DFT-PBEsol predicts that Nb3Ru4Ti (I4/mmm, No. 139) has a density of states within about 0.2 eV of the Fermi energy of 0.914 states/eV per atom, an arithmetic mean of the Voigt and Reuss shear moduli of 82.20 GPa, a VRH Young's modulus of 222.2 GPa, an elastic modulus C11 of 348.8 GPa, an elastic modulus C12 of 201.0 GPa and an elastic modulus C13 of 204.0 GPa.

BEEF-vdW predicts that Ba4TiSn2RuO12 (R-3m, No. 166) has a net magnetization of 0.1 μB per atom.

MACE-MPA-0+D3(BJ) (machine-learned potential) gives La4HF3Cl8 (Imm2, No. 44) (1.5 GPa) a volume of 22 Å3/atom.

DFT-PBEsol gives ordered Ga0.875Al0.125P0.5Sb0.5 (R3m, No. 160) a volume of 24 Å3/atom.